Calculated properties

first transition state in the aqueous cleavage of the Si-H bond of SiH(GeH3)2-H (a cluster model of SiGe) by F⁻ with NH4⁺, 3 further explicit waters, etchant at 1 mol/L, its parts already together, associative path; at this point: Si-F forms by ωB97M-V/SMD//B3LYP-D4 -> Si–H(leaving group) Wiberg bond index 0.93, IAO partial charge of the central Si 0.44 e, IAO partial charge of the leaving hydrogen atom -0.15 e, forming-bond Si–F Wiberg index 0.14
second transition state in the aqueous cleavage of the Si-H bond of Si(SiH3)3-H (a cluster model of silicon) by OH⁻, no further explicit waters, etchant at 1 mol/L, associative path; at this point: Si-H breaks and H transfer by ωB97M-V/SMD//B3LYP-D4 -> Si–H(leaving group) Wiberg bond index 0.16, IAO partial charge of the central Si 0.49 e, IAO partial charge of the leaving hydrogen atom -0.63 e
second transition state in the aqueous cleavage of the Si-H bond of Si(SiH3)2(OH)-H (a cluster model of silicon) by HF with H3O⁺, 3 further explicit waters, etchant at 1 mol/L, its parts already together, associative path; at this point: Si-H breaks and 2 H transfers by ωB97M-V/SMD//B3LYP-D4 -> Si–H(leaving group) Wiberg bond index 0.38, IAO partial charge of the central Si 0.97 e, IAO partial charge of the leaving hydrogen atom -0.28 e
first transition state in the aqueous cleavage of the Si-H bond of SiH-H on an edge of a ten-atom cage cut from silicon and capped with H, as on a (100) face (a cluster model of silicon) by HF2⁻ with NH4⁺, 3 further explicit waters, etchant at 1 mol/L, its parts already together, associative path; at this point: Si-F forms and 2 H transfers by ωB97M-V/SMD//B3LYP-D4 -> Si–H(leaving group) Wiberg bond index 0.94, IAO partial charge of the central Si 0.43 e, IAO partial charge of the leaving hydrogen atom -0.13 e, forming-bond Si–F Wiberg index 0.17
first transition state in the aqueous cleavage of the Si-H bond of SiH(SiH3)F-H (a cluster model of silicon) by HF, 3 further explicit waters, etchant at 1 mol/L, associative path; at this point: Si-F forms and H transfer by ωB97M-V/SMD//B3LYP-D4 -> Si–H(leaving group) Wiberg bond index 0.92, IAO partial charge of the central Si 0.91 e, IAO partial charge of the leaving hydrogen atom -0.17 e, forming-bond Si–F Wiberg index 0.13
first transition state in the aqueous cleavage of the Si-H bond of SiH2(NH2)-H (a cluster model of hydrogen-rich nitride or polysilazane) by HF2⁻, 3 further explicit waters, etchant at 1 mol/L, associative path; at this point: Si-F forms by ωB97M-V/SMD//B3LYP-D4 -> Si–H(leaving group) Wiberg bond index 0.87, IAO partial charge of the central Si 0.96 e, IAO partial charge of the leaving hydrogen atom -0.22 e, forming-bond Si–F Wiberg index 0.17
intermediate in the aqueous cleavage of the Si-H bond of SiH(SiH3)2-H (a cluster model of silicon) by HF, 2 further explicit waters, etchant at 1 mol/L, associative path; at this point: adduct by ωB97M-V/SMD//B3LYP-D4 -> Si–H(leaving group) Wiberg bond index 0.85, IAO partial charge of the central Si 0.60 e, IAO partial charge of the leaving hydrogen atom -0.20 e, Wiberg bond order (WBO) of the new silicon–fluorine bond 0.35
intermediate in the aqueous oxidation of the Si-H bond of Si(SiH3)(OH)2-H (a cluster model of silicon) by peracetic acid, 3 further explicit waters, etchant at 1 mol/L, multistep oxidation; at this point: adduct by ωB97M-V/SMD//B3LYP-D4 -> Si–H(leaving group) Wiberg bond index 0.85, IAO partial charge of the central Si 1.23 e, IAO partial charge of the leaving hydrogen atom -0.22 e
first transition state in the aqueous oxidation of the Si-H bond of Si-H at a corner of a ten-atom cage cut from silicon and capped with H, as on a (111) face (a cluster model of silicon) by ClO⁻, 3 further explicit waters, etchant at 1 mol/L, multistep oxidation; at this point: Si-O forms by ωB97M-V/SMD//B3LYP-D4 -> Si–H(leaving group) Wiberg bond index 0.94, IAO partial charge of the central Si 0.16 e, IAO partial charge of the leaving hydrogen atom -0.10 e, forming-bond Si–O Wiberg index 0.11